DFT results

DFT-PBE predicts that SnSi7C8 (R3m) (uniaxially strained by +2% along [11-20], zero transverse strain) has a mean nearest-neighbor separation of 1.908 Å, a shortest bond length from Sn to its first coordination sphere of 2.066 Å and a longest Sn bond length in the first coordination shell of 2.219 Å. DFT-PBEsol gives Pb3Zr2Se7 (I4/mmm) (at the lattice parameters of Pb3Zr2Te7) a mean nearest-neighbor separation of 2.848 Å and a Se-site bond distance averaged over the first neighbor shell of 2.729 Å. DFT-PBEsol gives Na2LiS3 (Amm2) ((001) in-plane biaxial strain of +2%, no out-of-plane cell relaxation) a mean nearest-neighbor separation of 2.467 Å, a shortest bond length from S to its first coordination sphere of 2.140 Å and a longest S bond length in the first coordination shell of 2.156 Å. DFT-PBE predicts that SnTi2CGe2 (P3m1) (on the lattice of SnSi2CGe2) has a mean nearest-neighbor separation of 2.317 Å and an average distance from the Ti site to its 4 nearest neighbors of 2.358 Å.